Computed values

- WGe2 (I4/mmm), +2.4% biaxial strain in the (110) plane, other dimensions held: HSE density of states within about 0.2 eV of the Fermi level 0.145 states/eV per atom, energy relative to the unstrained cell 26.23 meV/atom, mean in-plane stress, positive in tension 10.94 GPa
- rhombohedral CoPd$_{2}$PtTe$_{6}$ (cobalt palladium platinum telluride) (R-3), at 0.5 GPa: rev-vdW-DF2 (remark: doubtful) density of states within about 0.2 eV of the Fermi level 0.495 states/eV per atom
- MoCoFe2 (P4/mmm): PBEsol+SOC density of states within about 0.2 eV of the Fermi level 1.035 states/eV per atom, largest spin moment on one atom 0.649 μB, largest orbital moment on one atom, in size 0.026 μB
- hexagonal Mg-Ir-Pt-In compound Mg$_{4}$IrPtIn$_{2}$ (P-6m2): HSE density of states within about 0.2 eV of the Fermi level 0.439 states/eV per atom, shear modulus (Hill average) 30.95 GPa, Young's modulus (Hill average) 83.38 GPa, elastic constant C11 161.6 GPa, elastic constant C12 106.0 GPa, elastic constant C13 40.63 GPa
- rhombohedral HfTa$_{2}$CrC$_{3}$ (hafnium tantalum chromium carbide) (R3m): r²SCAN density of states within about 0.2 eV of the Fermi level 0.311 states/eV per atom, spin polarisation near the Fermi level -65.97 %, largest spin moment on one atom 2.091 μB
- trigonal CrSeS (P3m1), on the lattice of VSeS: SCAN density of states within about 0.2 eV of the Fermi level 0.468 states/eV per atom, mean Fermi velocity 3.870 10⁵ m/s, spin polarisation near the Fermi level 67.77 %, largest spin moment on one atom 2.507 μB
- orthorhombic Lu$_{3}$Si$_{7}$ (lutetium silicide) (Cmmm): HSE density of states within about 0.2 eV of the Fermi level 0.199 states/eV per atom
- trigonal TlPtBiO$_{6}$ (thallium platinum bismuth oxide) (P312), +1.6% biaxial strain in the (10-10) plane: GGA-PBEsol density of states within about 0.2 eV of the Fermi level 0.207 states/eV per atom, energy relative to the unstrained cell 3.284 meV/atom, mean in-plane stress, positive in tension 2.695 GPa
- cubic Ru-Fe-Al compound Ru$_{2}$FeAl (Fm-3m), +1.6% biaxial strain in the (110) plane: r²SCAN (remark: not the ground state) density of states within about 0.2 eV of the Fermi level 0.730 states/eV per atom, mean Fermi velocity 3.445 10⁵ m/s, spin polarisation near the Fermi level 59.38 %, largest spin moment on one atom 3.079 μB, orbital moment of the most magnetic element 0.064 μB, energy relative to the unstrained cell 9.516 meV/atom
- orthorhombic ZrTi$_{5}$Ga$_{2}$O$_{2}$ (zirconium titanium gallium oxide) (Amm2): HISS density of states within about 0.2 eV of the Fermi level 0.403 states/eV per atom
- hexagonal Pd$_{2}$Si (palladium silicide) (P6$_{3}$/mmc), at 10 GPa: DFT-LDA density of states within about 0.2 eV of the Fermi level 0.429 states/eV per atom
- cubic MgZr$_{3}$N (magnesium zirconium nitride) (Pm-3m): vdW-DF-cx density of states within about 0.2 eV of the Fermi level 0.483 states/eV per atom, shear modulus (Hill average) 72.05 GPa, Young's modulus (Hill average) 183.3 GPa, elastic constant C11 233.3 GPa, elastic constant C12 84.09 GPa, elastic constant C44 70.41 GPa
- HfTiGe (P-62m), +2% uniaxial strain along [11-20]: r²SCAN density of states within about 0.2 eV of the Fermi level 0.443 states/eV per atom, energy relative to the unstrained cell 4.309 meV/atom, uniaxial stress, positive in tension 4.033 GPa
- monoclinic Fe-Pd-Ni compound Fe$_{2}$Pd$_{2}$Ni$_{3}$ (C2/m): LDA+SOC density of states within about 0.2 eV of the Fermi level 1.014 states/eV per atom, largest spin moment on one atom 2.697 μB, largest orbital moment on one atom, in size 0.056 μB
- orthorhombic Ta-V-Pt compound Ta$_{6}$V$_{2}$Pt (Immm): r²SCAN density of states within about 0.2 eV of the Fermi level 0.805 states/eV per atom
- rhombohedral CuInSe$_{2}$ (copper indium diselenide) (R-3m), -1.5% biaxial strain in the (0001) plane: r²SCAN density of states within about 0.2 eV of the Fermi level 0.446 states/eV per atom, mean Fermi velocity 4.415 10⁵ m/s, energy relative to the unstrained cell 3.785 meV/atom, mean in-plane stress, positive in tension -2.082 GPa
- Mo5Cr (C2/m): GGA-PBEsol density of states within about 0.2 eV of the Fermi level 0.650 states/eV per atom
- rhombohedral Ti$_{3}$VCrN$_{5}$ (titanium vanadium chromium nitride) (R3m): HSE density of states within about 0.2 eV of the Fermi level 0.211 states/eV per atom, spin polarisation near the Fermi level -36.11 %, largest spin moment on one atom 2.513 μB
- orthorhombic Nb-Re-Mo compound Nb$_{4}$ReMo (Cmmm): DFT-LDA density of states within about 0.2 eV of the Fermi level 0.584 states/eV per atom
- hexagonal YNi$_{3}$B$_{2}$ (yttrium nickel boride) (P6/mmm): vdW-DF2 density of states within about 0.2 eV of the Fermi level 0.670 states/eV per atom
- Y6CoBiSb (P-6), +1% biaxial strain in the (10-10) plane: r²SCAN (remark: doubtful: the average over energy may be far from the value at the Fermi level itself, and can even change the other way) density of states within about 0.2 eV of the Fermi level 1.219 states/eV per atom
- tetragonal Mg-In-Sn-Bi compound MgInSnBi (P4mm): BLYP density of states within about 0.2 eV of the Fermi level 0.436 states/eV per atom, mean Fermi velocity 8.032 10⁵ m/s
- tetragonal Ru-Co compound RuCo$_{4}$ (I4/m): TASK density of states within about 0.2 eV of the Fermi level 0.764 states/eV per atom, spin polarisation near the Fermi level -66.54 %, largest spin moment on one atom 1.898 μB
- hexagonal Hf-Pt-Al compound Hf$_{6}$PtAl$_{2}$ (P-62m): LDA+SOC density of states within about 0.2 eV of the Fermi level 0.948 states/eV per atom
- tetragonal W-Mn-In compound WMn$_{2}$In (P4/mmm): GGA-PBEsol density of states within about 0.2 eV of the Fermi level 0.917 states/eV per atom, mean Fermi velocity 1.774 10⁵ m/s, spin polarisation near the Fermi level -73.39 %, largest spin moment on one atom 0.488 μB, magnetocrystalline anisotropy (positive for an easy axis) -0.177 meV/atom, magnetocrystalline anisotropy per volume (positive for an easy axis) -2.023 MJ/m³
- orthorhombic Mo-Pd compound MoPd (Pmma): TPSS density of states within about 0.2 eV of the Fermi level 0.818 states/eV per atom, mean Fermi velocity 3.636 10⁵ m/s
- Y5AgIn4 (P4/mmm): OFR2 density of states within about 0.2 eV of the Fermi level 0.676 states/eV per atom
- Sc2SiSe (R-3m): WC density of states within about 0.2 eV of the Fermi level 0.250 states/eV per atom, mean Fermi velocity 4.900 10⁵ m/s
- monoclinic PtTaNbTe$_{6}$ (platinum tantalum niobium telluride) (Cm): rev-vdW-DF2 density of states within about 0.2 eV of the Fermi level 0.252 states/eV per atom
- KRhF6 (R-3), -1% biaxial strain in the (10-10) plane: DFT-LDA density of states within about 0.2 eV of the Fermi level 0.778 states/eV per atom, spin polarisation near the Fermi level -99.42 %, largest spin moment on one atom 1.101 μB
- cubic ZnCu$_{3}$S$_{4}$ (zinc copper sulfide) (P-43m): SCAN density of states within about 0.2 eV of the Fermi level 0.663 states/eV per atom
- Ti3MoAl2 (P-3m1), +1.5% uniaxial strain along [0001]: vdW-DF-C09 (remark: doubtful: the average over energy may be far from the value at the Fermi level itself, and can even change the other way) density of states within about 0.2 eV of the Fermi level 0.469 states/eV per atom